InGaZnO4 (amorphous), O atom (bonded to 1 In, 1 Ga and 2 Zn; 3.10 Å from the defect) at interstitial H (charge -1; as a hydroxyl; nearest metals Ga at 2.6 Å, Zn at 2.6 Å, Zn at 2.7 Å, In at 3.0 Å and Ga at 3.2 Å)
functional: HSE06 on r²SCAN geometries
remark: such values missed their lab check; a learned potential made the glass; it may ionize in a larger cell; metals trap two of the electrons, and in HSE06 such forms are almost never as stable as charge +1; includes a lasting rearrangement of the glass
¹⁷O NMR quadrupolar coupling parameter C_Q: -2.88 MHz